DFT results

Calculations on Ru at the Σ5 (001) twist grain boundary in fcc Cu (one solute atom per 0.64 nm²) with RPBE (remark: the same calculation in r2SCAN missed its lab check) yield a minimum segregation energy over all sites, relative to a substitutional site in bulk Cu (negative if bound) of 0.03 eV.